Computed values

1. intermetallic Fe2CoPt3Ni2 in Pmm2, no. 25: EAM (force field) bulk modulus 195 GPa
2. intermetallic YNi4Al8 in I4/mmm, no. 139: PET-OMat-S (machine-learned potential) bulk modulus 118 GPa
3. intermetallic Fe2PtPd in I4/mmm, no. 139: PET-OMat-S (machine-learned potential) bulk modulus 64 GPa
4. GeSSe in P3m1: LDA bulk modulus 45 GPa
5. yttrium thallium gallium oxide (Y2TlGaO6) in R3, no. 146: MACE-MPA-0 (machine-learned potential) bulk modulus 137 GPa
6. ordered RuGe0.5Si0.5 in Pmc2_1, no. 26: MACE-MPA-0 (machine-learned potential) bulk modulus 194 GPa
7. hafnium niobium oxide (HfNbO4) in P2_1/c, no. 14: MACE-MPA-0 (machine-learned potential) bulk modulus 206 GPa
8. PbRu3O8 in C2/m: GFN1-xTB (tight binding) bulk modulus 130 GPa
9. LiInOTe in Pmm2: LDA bulk modulus 40 GPa
10. ordered Cd0.5Zn0.5F2 in Cmmm, no. 65: PBEsol bulk modulus 100 GPa
11. ruthenium silicide (RuSi2) in Fm-3m, no. 225: PET-OMAD-S (machine-learned potential) (remark: doubtful: the cell is unstable against strain in DFT) bulk modulus 171 GPa
12. fluorite-type platinum dialuminide: LDA bulk modulus 134 GPa
13. Y3InN4 in Pm-3m: r2SCAN bulk modulus 167 GPa
14. galena (lead monosulfide): PET-OMAD-S (machine-learned potential) bulk modulus 53 GPa; vs experimental value: bulk modulus 62.2 GPa (300 K)
15. copper zinc oxide (CuZnO2) in P3m1, no. 156: MACE-MPA-0 (machine-learned potential) bulk modulus 127 GPa
16. ordered PtNiGa1.5Al1.5 in Pm, no. 6: SevenNet-l3i5 (machine-learned potential) bulk modulus 132 GPa
17. intermetallic Fe2CoMn in Cmcm, no. 63: PET-OMat-S (machine-learned potential) bulk modulus 132 GPa
18. In3GaSe3S in P3m1: PET-OMat-S+D3(BJ) (machine-learned potential) bulk modulus 29 GPa
19. ordered Sn0.5Ge0.5C6 in R3m, no. 160: GFN1-xTB (tight binding) bulk modulus 338 GPa
20. W3CrO12 in R-3: PET-OMAD-S (machine-learned potential) bulk modulus 35 GPa
21. ordered Hg0.5Mg0.5CO3 in R-3, no. 148: MACE-MPA-0 (machine-learned potential) bulk modulus 97 GPa
22. PbSnTe2 in Pmm2: PBEsol bulk modulus 43 GPa
23. lutetium bismuth aluminum oxide (LuBiAl2O6) in Fm-3m, no. 225: MACE-MPA-0 (machine-learned potential) bulk modulus 199 GPa
24. TaSiC2 in P6_3mc, no. 186: PET-MAD-S 1.6 (machine-learned potential) bulk modulus 207 GPa